DFT results

| formula | space group | case | theory | density of states within about 0.4 eV of the Fermi energy [states/eV per atom] |
|---|---|---|---|---|
| MgPd4Zn2Ga | P4/mmm, tetragonal | neutral missing zinc atom (next to 4 Ga and 8 Pd), 32-atom supercell | r²SCAN | 0.275 |
| Y2AuZn3Ga4 | C222, orthorhombic | substitutional cadmium impurity at the gallium site (site 1 of 3), on 1 of 12 sublattice sites | r2SCAN+SOC | 0.306 |
| Sc3InC | R-3m, rhombohedral | substitutional boron impurity at the carbon site, on 1 of 7 sublattice sites | WC | 0.576 |
| C15 TiCo2 | Fd-3m, cubic | substitutional lanthanum impurity at the titanium site, on 1 of 8 sublattice sites | r2SCAN+SOC | 1.298 |